According to rev-vdW-DF2, TiFeSe2F2 [Pm] has a volume of 17.2 Å³ per atom.